Computed values

1. L12 Pd3Ti: r²SCAN softest optical mode frequency at q = 0 (negative if unstable) 138.8 cm^-1
2. WTiN2 (P-6m2), using the HfWN2 cell parameters: PET-OMat-S (machine-learned potential) softest optical mode frequency at q = 0 (negative if unstable) 179.3 cm^-1